Computed values

* Pd4AuB (space group C2/m, #12): r2SCAN meta-GGA crystallographic density Dx 12.27 g/cm³, formation energy ΔEcp relative to the most competing phases -15 meV/atom, E_coh 4.58 eV atom⁻¹, D(EF) 0.28 per eV per atom
* AuInS2 (space group P63/mmc, #194): r2SCAN meta-GGA crystallographic density Dx 6.54 g/cm³, formation energy ΔEcp relative to the most competing phases -12 meV/atom, E_coh 3.45 eV atom⁻¹